| compound | case | method | remark | vertical level above valence band of monolayer WSe2 (charge 0 to +1) [eV] | relaxation energy after the vertical transition (charge 0 to +1) [eV] | mass-weighted displacement ΔQ between the charge states (+1/0) [amu^½ Å] |
|---|---|---|---|---|---|---|
| O vacancy near the interface of an amorphous HfO$_{2}$ layer on a WSe$_{2}$ monolayer | distance to interface 2 = 1.5 Å, in a-HfO$_{2}$, Hf coordination number 3 | HSE06+D3(BJ) | one site in one model; one charge is only metastable; this method missed its lab check; includes rebonding | 0.99 | 0.84 | 8.1 |